Q: What does RPBE give for a (100)-oriented cubic Hf6TiN8 surface (Fm-3m, No. 225) (remark: on the Hf2TiN4 side of (100), next to Hf and N)?
A: The dissociative adsorption barrier of gas-phase H2 (RPBE) is 0.41 eV, the RPBE energy of the H2 dissociation transition state relative to the gas-phase molecule and clean surface is 0.41 eV and the RPBE dissociative adsorption energy of H2 (adjacent fragments) is -0.18 eV.

Task: estimate the r2SCAN result for a (101)-oriented orthorhombic B6AsP5 surface (C222, No. 21).
Answer: surface formation energy 1.99 J/m^2

Task: estimate the r2SCAN result for monoclinic V2W4O17 (P2/m, No. 10).
Answer: volume 14.1 A^3/atom

Q: What does r2SCAN give for ZnSCl2 (R3)?
A: The theoretical density is 2.45 g cm⁻³, the energy above the lowest-energy combination of other phases is 40 meV/atom and the E_coh is 2.73 eV per atom.

Task: estimate the a search for surface states (r2SCAN) result for hexagonal Be2AlCN (P63/mmc, No. 194).
Answer: theoretical total in-gap energy width of surface states 0.00 eV, theoretical extent of occupied surface states into the band gap 0.00 eV and theoretical band gap narrowing due to unoccupied surface states 0.00 eV

Task: estimate the the study of adsorption in the RPA (on RPBE's orbitals and r2SCAN's structures) result for a (10-10)-oriented wurtzite InN surface (sites: 1).
Answer: adsorption energy of H2O in the random phase approximation -0.81 eV

Task: estimate the r2SCAN+rVV10 result for monoclinic Ca2BiI (C2/c, No. 15).
Answer: volume 34.6 A^3/atom

Q: What does r2SCAN give for tetragonal Nb5B2HSe (I4/mcm, No. 140)?
A: The theoretical E_g is 0.00 eV.

Task: estimate the r2SCANh result for monoclinic Ta7V7MoO37(TeO3) (Cm, No. 8).
Answer: volume 16.2 A^3/atom

Q: What does r2SCAN give for CaYO2 (P4/mmm)?
A: The magnetic moment is 0.00 μ_B/atom.

Task: estimate the r2SCAN+rVV10 result for monoclinic KNa3Sr2Te2I4 (C2/m, No. 12).
Answer: theoretical density 4.01 g cm⁻³, energy above the lowest-energy combination of other phases 40 meV/atom and E_coh 3.23 eV per atom

Task: estimate the r2SCAN result for a (100)-oriented tetragonal AcCoSi3 surface (I4mm, No. 107) (no spin).
Answer: workfunction 3.63 eV

Task: estimate the RPBE result for the (103) surface of TmTcN2 (Pnma).
Answer: E_ads(O) from RPBE -1.27 eV

Task: estimate the r2SCAN result for monoclinic ZnSc3GaAl2O10 (Cm, No. 8).
Answer: formation energy per atom -3.17 eV per atom

Task: estimate the HSEsol result for Cs2NaRhCl4 (P4/mmm).
Answer: volume 30.2 A^3/atom

Q: What does r2SCAN give for Si5As6O25 (P-1)?
A: The formation energy per atom is -1.92 eV per atom.